First-principles data

| Compound | Space group | System | Method | Frequency of the lowest Γ-point optical mode (negative values denote imaginary frequencies) [cm-1] |
|---|---|---|---|---|
| hexagonal Ag2O | P-3m1 | +4.5% biaxial strain in the (0001) plane, other dimensions held | PET-MAD-S 1.6 (machine-learned potential) | 99.52 |